DFT results

CaBi2F8, (100) film, about 8 Å thick (on the ordered crystal's own axes) by HISS -> ionisation energy 9.8 eV
BiSbSeTe2 in Cm, isolated sheet, thickness 1 layer by r2SCAN+D3(BJ) -> ionisation energy 5.2 eV
Ag2TeCl6 in R-3, isolated sheet, number of layers: 2 by MGGAC -> ionisation energy 7.2 eV
HfGeO4 in I41/amd, (110) surface, 11.8 Å film by DFT-PBEsol -> ionisation energy 7.8 eV
In4GaP4Sb in Imm2, (100) surface, 8.4 Å film by DFT (r2SCAN) -> ionisation energy 4.8 eV
Cs3H2F in Immm, (001) surface plane, d_slab = 13.0 Å by DFT (LDA) -> ionisation energy 3.2 eV
W3MoS4Te4, sheet by r2SCAN+D3(BJ) -> ionisation energy 5.2 eV
MgAgCl3 in P2_1/m, (010) surface plane, d_slab = 13.0 Å by hybrid DFT (HSE06) -> ionisation energy 7.5 eV
LaBiO2Te in I4mm, (100) surface plane, d_slab = 6.1 Å by BEEF-vdW -> ionisation energy 4.7 eV
ordered In2SSe1.5Te0.5, isolated sheet by DFT (r2SCAN) (remark: doubtful) -> ionisation energy 6.1 eV
ordered Mg0.4Cd0.6Te in Imm2, (100) surface plane, d_slab = 6.9 Å by DFT (r2SCAN) -> ionisation energy 5.7 eV
Sr2Zn3O5, (010)-oriented slab, with a thickness of about 8 Å, orientation given in the ordered crystal's own axes by DFT (r2SCAN) -> ionisation energy 4.5 eV